According to HSE, Pb substituting for Al in AgAlO2 in Pna21 (1 in 8) (remark: doubtful: it includes the strain energy of another functional's geometry) has a substitution energy of 7.4 eV.

At the r²SCAN level, Si substituting for Pd in kotulskite (PdTe) in P63/mmc (1 in 16) shows a substitution energy of 1.7 eV.